Formula  Symmetry  Case  expt.  Functional  Strong-absorption onset (α = 10 μm⁻¹) [eV]  Reflectivity R(λ = 589 nm) [%]  Real part of the complex refractive index at 589 nm  Imaginary part of the refractive index at 589 nm  Real part of the complex refractive index at 193 nm  Imaginary part of the refractive index at 193 nm
monoclinic MgCdC3  P2/c  2 + 2 superlattice  -  DFT-r2SCAN  1.771  33.07  3.536  0.747  1.732  1.283
orthorhombic YS2 (yttrium disulfide)  Immm  -  -  r2SCAN-L  3.255  23.50  2.880  0.050  2.103  1.792
orthorhombic CsScCdS3  Cmcm  -  -  SOGGA  2.671  24.88  2.986  0.111  1.894  1.466
orthorhombic PbSeS  P21212  2 + 2 superlattice  -  DFT-HSE06  1.915  28.00  3.130  0.576  1.674  1.881
MgZnC  P4/nmm  3 + 3 superlattice  -  DFT-PBEsol  2.040  34.97  3.816  0.528  1.863  2.528
cubic LAO  Pm-3m  -  LaAlO3 (R-3c): refractive index = 2 (single crystal, at 611 nm)  WC  4.554  15.28  2.284  0.000  2.576  0.575
monoclinic La2S3 (lanthanum sesquisulfide)  P21/m  -  La2S3 (phase not stated): refractive index = 2.85 (at 589 nm)  GW (G0W0 from r2SCAN)  3.462  22.33  2.792  0.011  2.663  1.756
monoclinic ordered Hf0.5Zr0.5S0.5Se1.5  Pm  -  -  r2SCAN+D3(BJ)  1.763  43.11  4.309  1.453  1.993  2.045
Mg4ZnHgAs4  P3m1  2 + 2 superlattice  -  HSEsol  1.883  40.96  4.340  0.943  1.214  2.618
tetragonal GeSeS  P-4m2  2 + 2 superlattice  -  r2SCAN+D3(BJ)  3.235  24.12  2.914  0.206  2.246  1.826
monoclinic HfSnS4  C2/m  -  -  r2SCAN+D3(BJ)  2.169  29.44  3.317  0.410  2.763  2.045
HfTiGe2O8  I-4  1 + 1 superlattice  -  PBEsol0  5.102  12.59  2.100  0.000  2.549  0.578
KNaNb2O6  P4mm  2 + 2 superlattice  Na0.5K0.5NbO3 (alloy, Amm2): refractive index = 2.247 (film, at 670 nm, in the basal plane, 298 K, waveguide refractometry)  DFT-HSE06  4.174  12.88  2.120  0.000  2.463  1.188
tetragonal GeSe2 (germanium diselenide)  I-42d  -  GeSe2 (phase not stated): refractive index = 3.32 (at 589 nm, greatest principal value)  evGW@r2SCAN  3.646  20.20  2.633  0.000  2.397  2.184